Computed values

Compound, System, Theory, Remark, "Solute segregation energy, referenced to a substitutional site in bulk Mo (negative values favour segregation) [eV]"
Ir at the Σ13 (510)[001] symmetric tilt grain boundary in bcc Mo, "solute swapped for a Mo atom 1.3 Å from the plane of the boundary, one per 0.76 nm² of boundary area", r²SCAN, this method missed its lab check, -1.03